cubic BP (110), t<sub>film</sub> = 6.4 Å by PBEsol → mean NN distance 1.908 Å, vertical distance between the film's topmost and bottommost nuclei 5.078 Å, minimum interatomic distance 1.887 Å
alpha-CsCl (Pm-3m), Ba substituting for Cs, 6.25% Ba by PBE (remark: doubtful: the moment doesn't fit the electron count, so bands are partly filled on this k-mesh) → total magnetic moment per cell 0.780 μ_B, maximum site-projected spin moment 0.182 μ_B
Al<sub>2</sub>In<sub>2</sub>N<sub>3</sub>P (010) (Cm), t<sub>film</sub> = 7.0 Å by r2SCAN → valence band maximum below the vacuum level 5.6 eV
NbS<sub>4</sub>W, sheet by WC → average DOS within approximately ±0.4 eV of the Fermi level 0.433 states/eV per atom
ordered Ge<sub>0.8125</sub>Si<sub>0.1875</sub> (Cm), point defect Va<sub>Ge</sub>[0] (site 1 of 10), Ge-rich case, periodic cell with 32 atoms by PBEsol (remark: doubtful) → formation enthalpy 2.2 eV
NaCl-type AgCl, point defect Zn<sub>Ag</sub>, 1 of 16 replaced by SevenNet-0 (machine-learned potential) → substitutional energy -1.0 eV
In<sub>3</sub>O<sub>6</sub>Sc (Pc) by MACE-MPA-0 (machine-learned potential) → bulk modulus B 161 GPa
S<sub>2</sub>SeZn<sub>3</sub> (100) (Imm2), t<sub>film</sub> = 5.8 Å by PBE0@PBE → valence band maximum below the vacuum level 7.0 eV
C<sub>6</sub>HfSi<sub>3</sub>Ti<sub>2</sub> (Cm) by PET-MAD-S 1.6+D3(BJ) (machine-learned potential) → transverse elastic wave velocity in the polycrystal 4.151 km/s, θ<sub>D</sub>^el 603.1 K
4H-Ge, point defect Sb<sub>Ge</sub> (site 1 of 2), 1 of 32 replaced by AM05 (remark: doubtful) → substitutional energy 0.6 eV
delta-NW (11-20) (P-6m2), t<sub>film</sub> = 7.1 Å by PBEsol → average DOS within approximately ±0.2 eV of the Fermi level 0.650 states/eV per atom
gamma-O<sub>7</sub>Si<sub>2</sub>Y<sub>2</sub> (010), t<sub>film</sub> = 5.4 Å by AM05 (remark: doubtful: it includes the strain energy of another functional's geometry) → surface energy 1.2 J/m²
O<sub>5</sub>Ta<sub>2</sub> (010) (Cmmm), t<sub>film</sub> = 13.0 Å by PW91 → calculated band gap E<sub>g</sub> 1.0 eV [experiment: bulk O5Ta2 (phase not stated): band gap 3.9 eV]
ordered Mg<sub>0.5</sub>Zn<sub>0.5</sub>O (P3m1), point defect Mg<sub>Zn</sub>[0], 36-atom host supercell, chemical potentials taken from the elemental phases by PBEsol → formation enthalpy -2.4 eV
Ir3RhAs4I4, sheet by MACE-MPA-0 (machine-learned potential) (remark: doubtful: the cell and its end members may not have kept one structure) → mixing enthalpy ΔH<sub>mix</sub> with respect to RhAsI and IrAsI in the same 2D structure -2.871 meV/atom
ordered Mg<sub>0.5</sub>Zn<sub>0.5</sub>Se (10-10) (P6<sub>3</sub>mc), t<sub>film</sub> = 3.6 Å by PBE → E<sub>vac</sub> − E<sub>CBM</sub> 3.5 eV
GeO<sub>6</sub>SiZr (P2) by revPBE → effective mass of electrons 1.00 m_0
S<sub>4</sub>SnTi (P2/m) by vdW-DF-cx → ΔH<sub>f</sub> -1.0 eV per atom
O<sub>2</sub>Ti, (100) film, approximately 12 Å thick by HSEsol → calculated E<sub>g</sub>^dir 3.498 eV
Si (C2/m), point defect Ga<sub>Si</sub> (site 2 of 4), with 12.5% gallium by r2SCAN → a-axis length 14.23 Å, b lattice parameter 3.721 Å, unit-cell edge length c 6.498 Å, doped-site bond distance d<sub>avg</sub>, averaged over the 4 nearest neighbours 2.498 Å, per-atom volume change ΔV/V<sub>0</sub> 2.135 %
Ba<sub>2</sub>O<sub>6</sub>TiZr (Fm-3m) by MACE-MPA-0 (machine-learned potential) → highest phonon frequency at q = 0 for the cell used in the calculation 736.6 cm⁻¹
Ga3Al2As5 (Cm), C substituting for As (site 5 of 5), 1 in 15 by PBEsol → a-axis length 13.12 Å, b lattice parameter 3.944 Å, unit-cell edge length c 9.677 Å, doped-site bond distance d<sub>avg</sub>, averaged over the 4 nearest neighbours 2.004 Å, per-atom volume change ΔV/V<sub>0</sub> -4.297 %
ordered Ta<sub>0.5</sub>Nb<sub>0.5</sub>C (110) (P4/mmm), t<sub>film</sub> = 8.9 Å by PW91 (remark: doubtful: it includes the strain energy of another functional's geometry) → surface energy 1.4 J/m²
Ge<sub>2</sub>NiPt (010) (Pmn2<sub>1</sub>), t<sub>film</sub> = 5.6 Å by RPBE → average DOS within approximately ±0.2 eV of the Fermi level 0.606 states/eV per atom
HfO<sub>4</sub>Sn (F-43m), point defect Va<sub>O</sub>[0], 24 atoms per supercell by HSE06@PBE → calculated largest spacing between adjacent energy levels near the Fermi level 4.184 eV, calculated E<sub>gap</sub> (HOMO-LUMO) 4.184 eV
Zn2AsBr (R3m) by HSE06 → calculated E<sub>g</sub>^dir 0.282 eV
rock-salt PbTe (001) (Fm-3m), t<sub>film</sub> = 9.7 Å by HSE06@PBE → calculated E<sub>g</sub>^dir 1.229 eV [experiment: bulk PbTe (rocksalt, Fm-3m): smallest direct gap 0.32 eV (300 K)]
CdTe, point defect Bi<sub>Te</sub>, 1 of 16 replaced by r2SCAN (remark: doubtful) → total magnetic moment per cell 1 μ_B
A15 Nb<sub>3</sub>Pb, point defect Pb<sub>Nb</sub>[0], 32 atoms per supercell by PBE → mean outward relaxation of the nearest neighbours around the defect 0.075 Å, maximum host-atom displacement 0.134 Å
In3PSb2 (Cm), neutral In vacancy (next to 2 P and 2 Sb), 30-atom cell by PBEsol → mean outward relaxation of the nearest neighbours around the defect -0.351 Å, maximum host-atom displacement 0.569 Å
MoSSe (P3m1), sheet, 5L by r2SCAN+D3(BJ) (remark: doubtful) → electron work function 3.8 eV
AsGaInN (Pmc2<sub>1</sub>) by PBEsol → mean bond length at the As site for 4-fold coordination 2.523 Å